Simulation summary

At the LAK on r2SCAN geometries level, an In atom (neighbours O at 2.05, 2.06, 2.11, 2.18 and 2.49 Å; nearest metal Ga at 3.01 Å; 4.38 Å from the defect) at an O vacancy (charge +1; the missing O was bonded to 2 In and 1 Ga; nearest metals In at 2.0 Å, In at 2.2 Å, Ga at 2.8 Å, Zn at 3.8 Å and Zn at 4.0 Å) in InGaZnO₄ in a low-density amorphous state at 5.53 g/cm³ (remark: not checked against measurements; a learned potential made the glass; the isotropic part lacks core polarization; this form is never the stable one in HSE06) shows an isotropic hyperfine interaction with the indium-115 nucleus of 72.4 MHz, a principal hyperfine parameter A_ii of ¹¹⁵In (smallest in magnitude) of 70.6 MHz, an intermediate-magnitude principal value of the ¹¹⁵In hyperfine tensor of 71.9 MHz and a strongest principal hyperfine coupling to the indium-115 nucleus of 74.8 MHz.

According to LAK on r2SCAN geometries, an In atom (neighbours O at 2.11, 2.23, 2.23, 2.26, 2.29 and 2.33 Å; nearest metal Zn at 3.18 Å; 4.82 Å from the defect) at an O vacancy (charge +1; the missing O was bonded to 2 In and 2 Ga; nearest metals Ga at 1.9 Å, In at 2.0 Å, In at 2.6 Å, Ga at 2.7 Å and Zn at 3.0 Å) in non-crystalline In–Ga–Zn oxide with [In]:[Ga]:[Zn] = 2:3:1 (remark: not checked against measurements; a learned potential made the glass; the isotropic part lacks core polarization; this form is never the stable one in HSE06) has an isotropic hyperfine interaction with the indium-115 nucleus of 22.3 MHz, a principal hyperfine parameter A_ii of ¹¹⁵In (smallest in magnitude) of 21.1 MHz, an intermediate-magnitude principal value of the ¹¹⁵In hyperfine tensor of 21.4 MHz and a strongest principal hyperfine coupling to the indium-115 nucleus of 24.3 MHz.

At the r2SCAN level, an In atom (neighbours O at 2.16, 2.16, 2.19, 2.22, 2.24 and 2.31 Å; nearest metal Zn at 3.06 Å; 3.88 Å from the defect) at interstitial H (charge 0; as H on metal; nearest metals Zn at 1.7 Å, Zn at 1.7 Å, In at 2.8 Å, Zn at 3.0 Å and In at 3.0 Å) in a-InZnO (In:Zn = 1:5) (remark: a learned potential made the glass; the structure isn't a minimum in HSE06; this method's Ga and In couplings were 30 to 70% too small in two measured radicals; the isotropic part lacks core polarization; this form is never the stable one in HSE06) shows an isotropic hyperfine interaction with the indium-115 nucleus of -44.4 MHz, a principal hyperfine parameter A_ii of ¹¹⁵In (smallest in magnitude) of -43.2 MHz, an intermediate-magnitude principal value of the ¹¹⁵In hyperfine tensor of -43.7 MHz and a strongest principal hyperfine coupling to the indium-115 nucleus of -46.3 MHz.

According to LAK on r2SCAN geometries, an In atom (neighbours O at 2.04, 2.09, 2.18, 2.18 and 2.42 Å; nearest metal Ga at 3.04 Å; 5.27 Å from the defect) at an O vacancy holding one H (charge 0; as H on metal; the missing O was bonded to 2 In, 1 Ga and 1 Zn; nearest metals In at 1.9 Å, Zn at 2.0 Å, Ga at 2.6 Å, In at 2.6 Å and Zn at 3.0 Å) in non-crystalline In–Ga–Zn oxide with [In]:[Ga]:[Zn] = 1:3:6 (remark: not checked against measurements; a learned potential made the glass; the isotropic part lacks core polarization; this form is never the stable one in HSE06) has an isotropic hyperfine interaction with the indium-115 nucleus of 87.0 MHz, a principal hyperfine parameter A_ii of ¹¹⁵In (smallest in magnitude) of 75.0 MHz, an intermediate-magnitude principal value of the ¹¹⁵In hyperfine tensor of 76.0 MHz and a strongest principal hyperfine coupling to the indium-115 nucleus of 110 MHz.

According to r2SCAN, an In atom (neighbours O at 2.06, 2.08, 2.11 and 2.16 Å; nearest metal In at 3.32 Å; 4.98 Å from the defect) at an O vacancy (charge +1; the missing O was bonded to 4 In; nearest metals In at 2.0 Å, In at 2.2 Å, In at 2.3 Å, In at 2.7 Å and In at 3.4 Å) in amorphous form of In₂O₃ (remark: not checked against measurements; a learned potential made the glass; it may ionize in a larger cell; this method's Ga and In couplings were 30 to 70% too small in two measured radicals; the isotropic part lacks core polarization; this form is never the stable one in HSE06) has an isotropic hyperfine interaction with the indium-115 nucleus of 151 MHz, a principal hyperfine parameter A_ii of ¹¹⁵In (smallest in magnitude) of 149 MHz, an intermediate-magnitude principal value of the ¹¹⁵In hyperfine tensor of 149 MHz and a strongest principal hyperfine coupling to the indium-115 nucleus of 155 MHz.

At the HSE06 on r2SCAN geometries level, an In atom (neighbours O at 2.13, 2.15, 2.16, 2.18, 2.37 and 2.39 Å; nearest metal Zn at 3.19 Å; 4.53 Å from the defect) at interstitial H (charge 0; as H on metal; nearest metals Zn at 1.8 Å, In at 2.0 Å, Zn at 3.1 Å, In at 3.1 Å and Zn at 3.1 Å) in non-crystalline In–Ga–Zn oxide with [In]:[Ga]:[Zn] = 4:2:3 (remark: a learned potential made the glass; the structure isn't a minimum in HSE06; this method's Ga and In couplings were 30 to 70% too small in two measured radicals; the isotropic part lacks core polarization; this form is never the stable one in HSE06) shows an isotropic hyperfine interaction with the indium-115 nucleus of -101 MHz, a principal hyperfine parameter A_ii of ¹¹⁵In (smallest in magnitude) of -98.0 MHz, an intermediate-magnitude principal value of the ¹¹⁵In hyperfine tensor of -102 MHz and a strongest principal hyperfine coupling to the indium-115 nucleus of -103 MHz.

According to r2SCAN, an In atom (neighbours O at 2.13, 2.14, 2.15, 2.18, 2.31 and 2.31 Å; nearest metal In at 3.19 Å; 4.79 Å from the defect) at an O vacancy (charge +1; the missing O was bonded to 4 In; nearest metals In at 1.9 Å, In at 2.1 Å, In at 2.3 Å, In at 2.8 Å and Zn at 3.8 Å) in non-crystalline In–Ga–Zn oxide with [In]:[Ga]:[Zn] = 3:1:1 (remark: not checked against measurements; a learned potential made the glass; the structure isn't a minimum in HSE06; this method's Ga and In couplings were 30 to 70% too small in two measured radicals; the isotropic part lacks core polarization; this form is never the stable one in HSE06) has an isotropic hyperfine interaction with the indium-115 nucleus of 58.5 MHz, a principal hyperfine parameter A_ii of ¹¹⁵In (smallest in magnitude) of 55.7 MHz, an intermediate-magnitude principal value of the ¹¹⁵In hyperfine tensor of 56.2 MHz and a strongest principal hyperfine coupling to the indium-115 nucleus of 63.6 MHz.

At the LAK on r2SCAN geometries level, an In atom (neighbours O at 2.02, 2.10, 2.20, 2.21 and 2.26 Å; nearest metal Ga at 3.16 Å; 2.41 Å from the defect) at an O vacancy (charge +1; the missing O was bonded to 3 In and 1 Ga; nearest metals Ga at 1.9 Å, In at 2.1 Å, In at 2.4 Å, In at 2.5 Å and In at 3.7 Å) in a-InGaO (In:Ga = 3:1) (remark: not checked against measurements; a learned potential made the glass; the isotropic part lacks core polarization; this form is never the stable one in HSE06) shows an isotropic hyperfine interaction with the indium-115 nucleus of 32.4 MHz, a principal hyperfine parameter A_ii of ¹¹⁵In (smallest in magnitude) of 27.7 MHz, an intermediate-magnitude principal value of the ¹¹⁵In hyperfine tensor of 29.6 MHz and a strongest principal hyperfine coupling to the indium-115 nucleus of 39.9 MHz.